{"formula": "monoclinic HfTaSi₂O₈", "sg": "No. 12", "case": "(100)-plane biaxial strain: -1.5%", "xc": "PBE+D3(BJ)", "elastic strain energy [meV per atom]": 6.315, "avg. in-plane stress (+ = tension) [GPa]": -5.500}
{"formula": "rhombohedral Mn₂ZrTiO₆", "sg": "No. 146", "case": "uniaxial [11̄00] strain of +1%", "xc": "DFT (PBEsol)", "V/N [Å³/atom]": 11.2}
{"formula": "La2ScAlS6", "sg": "P4/mmm", "xc": "vdW-DF2", "theoretical minimum direct band gap [eV]": 1.361}
{"formula": "B1 lithium chloride", "case": "external pressure of 3 GPa", "xc": "HSE06 hybrid DFT", "theoretical minimum direct band gap [eV]": 8.220, "experimental value": "LiCl (rock salt, Fm-3m) at ambient pressure: band gap 9.4 eV (mostly low-temperature values)"}
{"formula": "monoclinic W₄Mo₃", "sg": "No. 12", "case": "uniaxial [001] strain of +1.5%", "xc": "DFT (PBEsol)", "electronic DOS in a window of about ±0.2 eV centered on the Fermi energy [states/eV per atom]": 0.532, "elastic strain energy [meV per atom]": 3.282, "axial stress under uniaxial loading (tensile positive) [GPa]": 4.911}
{"formula": "lead telluride (PbTe)", "case": "two-dimensional (2D) nanosheet", "xc": "DFT (PBEsol)", "theoretical minimum direct band gap [eV]": 1.138}
{"formula": "trigonal PbSiSb₂", "sg": "No. 156", "xc": "HSE06 hybrid DFT", "theoretical band gap [eV]": 0.00}
{"formula": "hexagonal Hf₃TiAl₂C₂", "sg": "No. 187", "xc": "r2SCAN meta-GGA", "electronic DOS in a window of about ±0.4 eV centered on the Fermi energy [states/eV per atom]": 0.310, "ΔE relative to the P3m1 configuration [meV per atom]": 0.036}